| Compound | Symmetry | Functional | Remark | Conduction-band effective mass [m_0] |
|---|---|---|---|---|
| Cd3Zn3SeTe5 | P3m1 | PBEsol | doubtful: the gap is so narrow that the bands may be inverted | 0.07 |